Calculated properties

With r2SCAN+rVV10, we obtain for rock salt KBr a per-axis rms displacement of K atoms from equilibrium at 298 K of 0.163 Å and a per-axis rms displacement of Br atoms from equilibrium at 298 K of 0.161 Å. Calculations on NbCu2NdBa2O8 (space group P4/mmm) with r2SCAN meta-GGA yield a d<sub>NN</sub>(Nb–O) of 1.96 Å, a d<sub>NN</sub>(Cu–O) of 1.99 Å, a d<sub>NN</sub>(Nd–O) of 2.50 Å and a d<sub>NN</sub>(Ba–O) of 2.83 Å. With r2SCAN meta-GGA, we obtain for Sc<sub>2</sub>Ti<sub>2</sub>O<sub>7</sub> (space group C2/m) a Δa/a (%) per 1% ΔV/V of 0.15, a Δb/b (%) per 1% ΔV/V of 0.54 and an axial strain ε<sub>c</sub> (%) at a volume strain of 1% of 0.35. With r2SCAN with spin–orbit coupling, we obtain for mobile electrons in SrAs<sub>2</sub>O<sub>6</sub> (space group P6<sub>3</sub>/mcm) a 600 K Seebeck coefficient when doped to 1e+18 carriers per cubic centimeter of -492 uV/K, a 600 K Seebeck coefficient when doped to 1e+19 carriers per cubic centimeter of -296 uV/K and a 600 K Seebeck coefficient when doped to 1e+20 carriers per cubic centimeter of -126 uV/K.